First-principles data

Formula  Symmetry  Theory  Remark  Magnetic moment [μB per atom]
ScNbNi2Sn2  I-42d  GGA-PBE  -  0.0
AsCd$_2$Cl  P-4m2  r2SCAN+rVV10  -  0.0
ZrBr$_3$ (zirconium bromide)  C2/m  optB86b-vdW  -  0.0
TlAuSe (thallium gold selenide)  Pmma  r2SCAN+rVV10  -  0.0
intermetallic Li$_2$NdCd  Fm-3m  r2SCAN meta-GGA  4f moments left out  0.0
EuIrSb (europium iridium antimonide)  I4$_1$md  r2SCAN meta-GGA  -  0.0
EuIr$_2$BeSi (europium iridium beryllium silicide)  I4mm  GGA-PBE  -  1.4
K2NaScP2  Ibam  r2SCAN meta-GGA  -  0.0
RbY$_2$Cl$_7$ (rubidium yttrium chloride)  Cmmm  r2SCAN meta-GGA  -  0.0
Ti2Rh6H  Fm-3m  r2SCAN meta-GGA  -  0.0
Ba2Ag2BiSb  P-6m2  HSE06 hybrid DFT  -  0.0
intermetallic ScCrAl  Imma  GGA-PBE  -  0.0
Cl$_6$PdS$_2$  C2/m  r2SCAN+rVV10  -  0.0
NbReO6  R3  r2SCAN+U  -  0.0
F$_8$FeSb  Cmme  GGA-PBE  -  0.0
intermetallic LaY$_2$Pd  Pnma  GGA-PBE  -  0.0